tantalum ditelluride (TaTe2) in P63/mmc by PET-OMat-S (machine-learned potential) (remark: doubtful: it includes the strain energy of another functional's geometry) => energy of formation -0.32 eV per atom
MoTe4Br in P-1 by GGA-PBE (remark: doubtful: it includes the strain energy of another functional's geometry) => energy of formation -0.28 eV per atom